First-principles data

Q: What does rev-vdW-DF2 give for TiRbBr3 (P63/mmc, hexagonal)?
A: The magnetic moment is 0.27 μB per atom.

Task: estimate the HSE06 result for Au4HfScSi2 (Amm2, orthorhombic) (-2.4% biaxial strain in the (001) plane, other dimensions held).
Answer: calculated band gap 0.00 eV

Q: What does HSE06 give for MgSc4Ir2 (R-3m)?
A: The formation energy is -0.76 eV per atom.

Task: estimate the MACE-MPA-0+D3(BJ) (machine-learned potential) result for Al4Ga2P3As3 (Pm, monoclinic) (remark: without LO-TO splitting).
Answer: highest zone-center phonon 424 cm⁻¹

Task: estimate the PET-MAD-S 1.6 (machine-learned potential) result for In3LiSb2Te2 (P-4m2, tetragonal).
Answer: bulk modulus 32 GPa

Q: What does r2SCAN give for CrCdO6I (P-31c) (spins ferromagnetic) (remark: doubtful)?
A: The formation energy is -1.27 eV per atom.

Task: estimate the HSE06 result for ZnSiPSb (Cc).
Answer: formation energy -0.17 eV per atom

Q: What does optB86b-vdW give for Hf2S3Se (Fmm2) (at 12 GPa)?
A: The density of states within about 0.2 eV of the Fermi level is 0.427 states/eV per atom.